DFT results

TaNbGe (I4mm) by DFT-PBEsol → D(E) averaged from about 0.2 eV below to about 0.2 eV above EF 0.524 states/eV per atom, average Fermi velocity 4.848 10⁵ m/s, polycrystalline shear modulus in the Voigt-Reuss-Hill approximation 93.16 GPa, E_Hill 240.5 GPa, elastic tensor component C11 292.1 GPa, elastic tensor component C12 144.9 GPa